First-principles data

compound & space group & case & expt. & functional & result \\
\hline
chalcopyrite zinc tin diarsenide & - & Au incorporated on the Sn sublattice, 25% Au & - & r²SCAN & lattice constant a 5.812 Å; lattice constant c 11.69 Å; mean distance from the doped site to its 4 nearest neighbours 2.523 Å; change in volume per atom -2.451 % \\
Hf₃Si₂ & P4/mbm, tetragonal & - & a = 7 Å (U3Si2 type) & r²SCAN & lattice constant a 6.991 Å; lattice constant c 3.659 Å \\
In₄S₂SeTe₃ & Imm2, orthorhombic & - & - & r²SCAN & lattice constant a 4.161 Å; lattice constant b 5.711 Å; lattice constant c 22.53 Å; density 6.112 g/cm³; mean distance to the nearest neighbour 2.802 Å; mean distance from In to its 6 nearest neighbours 2.948 Å \\
ScCuZnAl & F-43m, cubic & - & - & GGA-PBEsol & lattice constant a 6.215 Å \\